Within DFT-HSE06, Y5ScNi2Zn4 [C2/m] (remark: doubtful: the cell and its end members may not have kept one structure) is found to have a ΔH_mix relative to Sc3NiZn2 (Cmmm) and Y3NiZn2 (Cmmm) of 14.64 meV/atom.